DFT results

formula; space group; theory; heat of formation [eV per atom]
FeRuZrGe; F-43m; vdW-DF-C09; -0.46